First-principles data

beta-Ge$_{3}$N$_{4}$, +2% biaxial strain in the (11-20) plane; DFT (PBEsol); calculated band gap: 1.9 eV
LiBGeS$_{4}$ (I-4, no. 82), I-4 order with 100% unlike pairs; evGW0@r2SCAN; calculated band gap: 4.4 eV
C$_{2}$H$_{2}$N$_{2}$O (Pnma, no. 62); B1WC; calculated band gap: 5.3 eV
MgHg$_{4}$Zn$_{3}$Te$_{8}$ (P3m1, no. 156); revM06; calculated band gap: 2.3 eV
Sr$_{2}$CuO$_{2}$I (R-3m, no. 166); HSEsol; calculated band gap: 4.0 eV
NbSTe (Cm, no. 8), at 3 GPa; hybrid DFT (HSE06); calculated band gap: 0.0 eV
bcc Pt; MVS; calculated band gap: 0.0 eV [observed: Pt (Fm-3m): band gap = 0 eV (a metal, no gap)]
MnAg$_{2}$Sn (Fm-3m, no. 225); DFT-LDA; calculated band gap: 0.0 eV